Simulation summary

DFT-r2SCAN gives an O atom (bonded to 1 In and 2 Zn; to 1 In and 3 Zn without the defect; 3.58 Å from the defect) at an O vacancy (charge 0; the missing O was bonded to 1 Ga and 3 Zn; nearest metals Zn at 1.5 Å, Zn at 1.6 Å, Zn at 1.9 Å, Ga at 2.6 Å and Zn at 3.1 Å) in non-crystalline In–Ga–Zn oxide with [In]:[Ga]:[Zn] = 1:3:6 (remark: such values missed their lab check; a learned potential made the glass; includes a lasting rearrangement of the glass) a quadrupole coupling C_Q of ¹⁷O of 4.12 MHz and a field-gradient asymmetry η of 0.61. DFT-r2SCAN gives an O atom (bonded to 4 Zn; 3.76 Å from the defect) at an O vacancy holding one H (charge +1; as H on metal; the missing O was bonded to 1 In, 1 Ga and 2 Zn; nearest metals Zn at 1.9 Å, In at 2.0 Å, Ga at 2.9 Å, Zn at 3.5 Å and Zn at 3.6 Å) in non-crystalline In–Ga–Zn oxide with [In]:[Ga]:[Zn] = 5:1:6 (remark: such values missed their lab check; a learned potential made the glass; includes a lasting rearrangement of the glass) a quadrupole coupling C_Q of ¹⁷O of -1.96 MHz and a field-gradient asymmetry η of 0.42. DFT-r2SCAN predicts that an O atom (bonded to 1 In, 1 Ga and 1 Zn; 2.90 Å from the defect) at an O vacancy holding one H (charge +1; as H on metal; the missing O was bonded to 2 In, 1 Ga and 1 Zn; nearest metals Ga at 1.8 Å, Zn at 2.0 Å, In at 2.5 Å, In at 3.1 Å and In at 3.7 Å) in low-density a-InGaZnO$_{4}$ model with ρ = 5.24 g·cm⁻³ (remark: such values missed their lab check; a learned potential made the glass) has a quadrupole coupling C_Q of ¹⁷O of 5.23 MHz and a field-gradient asymmetry η of 0.36. DFT-r2SCAN predicts that an O atom (bonded to 2 In and 1 Ga; 2.57 Å from the defect) at an O vacancy (charge +2; the missing O was bonded to 1 In and 2 Ga; nearest metals Ga at 2.3 Å, In at 2.3 Å, Ga at 2.8 Å, Ga at 3.2 Å and Ga at 3.2 Å) in non-crystalline In–Ga–Zn oxide with [In]:[Ga]:[Zn] = 1:3:2 (remark: such values missed their lab check; a learned potential made the glass) has a quadrupole coupling C_Q of ¹⁷O of 6.60 MHz and a field-gradient asymmetry η of 0.85. DFT-r2SCAN predicts that an O atom (bonded to 1 In, 1 Ga and 1 Zn; 3.20 Å from the defect) at an O vacancy (charge +2; the missing O was bonded to 2 In and 1 Ga; nearest metals Ga at 2.2 Å, In at 2.5 Å, In at 2.6 Å, Ga at 3.1 Å and In at 3.4 Å) in non-crystalline In–Ga–Zn oxide with [In]:[Ga]:[Zn] = 1:4:1 (remark: such values missed their lab check; a learned potential made the glass) has a quadrupole coupling C_Q of ¹⁷O of 5.59 MHz and a field-gradient asymmetry η of 0.19. DFT-r2SCAN predicts that an O atom (bonded to 1 In and 2 Zn; 3.82 Å from the defect) at an O vacancy holding two H (charge +2; as one H on metal and a hydroxyl; the missing O was bonded to 4 In; nearest metals In at 1.9 Å, In at 2.2 Å, In at 2.3 Å, In at 2.3 Å and Zn at 3.5 Å) in amorphous indium-zinc oxide (1:1 In:Zn) (remark: such values missed their lab check; a learned potential made the glass) has a quadrupole coupling C_Q of ¹⁷O of 3.05 MHz and a field-gradient asymmetry η of 0.47. LAK on r2SCAN geometries predicts that an O atom (neighbours Ga at 1.84 Å (which has 4 O), Zn at 1.96 Å (4 O), In at 2.04 Å (4 O); 2.72 Å from the defect) at an O vacancy (charge +2; the missing O was bonded to 2 In and 1 Zn; nearest metals In at 2.3 Å, In at 2.6 Å, Zn at 2.8 Å, Ga at 2.9 Å and Ga at 3.4 Å) in non-crystalline In–Ga–Zn oxide with [In]:[Ga]:[Zn] = 3:2:1 (remark: such values missed their lab check; a learned potential made the glass) has a quadrupole coupling C_Q of ¹⁷O of 3.99 MHz and a field-gradient asymmetry η of 0.55. DFT-r2SCAN predicts that an O atom (bonded to 3 In and 1 Ga; 3.48 Å from the defect) at interstitial H (charge +1; as a hydroxyl; nearest metals Zn at 2.5 Å, In at 2.6 Å, Ga at 2.6 Å, In at 2.7 Å and In at 3.0 Å) in amorphous In-Ga-Zn oxide (In:Ga:Zn = 4:1:1) (remark: such values missed their lab check; a learned potential made the glass) has a quadrupole coupling C_Q of ¹⁷O of -1.55 MHz and a field-gradient asymmetry η of 0.81. DFT-r2SCAN predicts that an O atom (bonded to 1 In, 1 Ga and 1 Zn; 3.94 Å from the defect) at interstitial H (charge +1; as a hydroxyl; nearest metals Zn at 2.3 Å, Zn at 2.4 Å, In at 2.7 Å, In at 2.8 Å and Ga at 2.9 Å) in non-crystalline In–Ga–Zn oxide with [In]:[Ga]:[Zn] = 4:2:3 (remark: such values missed their lab check; a learned potential made the glass; the structure isn't a minimum in HSE06; includes a lasting rearrangement of the glass) has a quadrupole coupling C_Q of ¹⁷O of 4.40 MHz and a field-gradient asymmetry η of 0.62. HSE06 on r2SCAN geometries gives an O atom (bonded to 3 In and 1 Ga; 3.49 Å from the defect) at an O vacancy (charge 0; the missing O was bonded to 2 In and 1 Ga; nearest metals Ga at 1.6 Å, In at 1.7 Å, In at 2.2 Å, Zn at 3.8 Å and In at 3.9 Å) in amorphous In-Ga-Zn oxide (In:Ga:Zn = 2:1:1) (remark: such values missed their lab check; a learned potential made the glass) a quadrupole coupling C_Q of ¹⁷O of 2.87 MHz. DFT-r2SCAN gives an O atom (bonded to 2 In and 2 Zn at 2.03 to 2.25 Å) in amorphous In-Ga-Zn oxide (In:Ga:Zn = 2:1:2) (defect-free, quenched sample 4) (remark: such values missed their lab check; a learned potential made the glass; the sign means little, as η is near 1) a quadrupole coupling C_Q of ¹⁷O of 3.27 MHz and a field-gradient asymmetry η of 0.93. HSE06 on r2SCAN geometries gives an O atom (bonded to 2 Ga and 1 Zn; 2.55 Å from the defect) at an O vacancy holding two H (charge +2; as one H on metal and a hydroxyl; the missing O was bonded to 2 In and 1 Ga; nearest metals In at 2.1 Å, In at 2.4 Å, Ga at 2.4 Å, Ga at 3.2 Å and Zn at 3.5 Å) in non-crystalline In–Ga–Zn oxide with [In]:[Ga]:[Zn] = 3:1:2 (remark: such values missed their lab check; a learned potential made the glass) a quadrupole coupling C_Q of ¹⁷O of 5.32 MHz.